Calculated properties

Compound	Space group	experimental value	Method	Remark	Result
tetragonal InYN2	#141	-	HSE06@PBE	-	calculated band gap 1.9 eV
tetragonal NaSbO3	#127	NaSbO3 (ilmenite, R-3): band gap = 3.6 eV	HSE06@PBE	-	calculated smallest valence-to-conduction band gap at the same k-point 2.882 eV
tetragonal Fe3VN	#123	-	PBE	doubtful	density of states N(E) averaged over approximately EF ± 0.2 eV 0.921 states/eV per atom; spin polarisation in the vicinity of the Fermi level -37.06 %; highest spin magnetic moment among all atomic sites 2.663 Bohr magnetons
L12 Ni3Pt	-	-	MACE-MPA-0 (machine-learned potential)	-	vL (polycrystal) 5.164 km/s; polycrystalline transverse sound velocity 2.713 km/s; ΘD (elastic) 392.2 K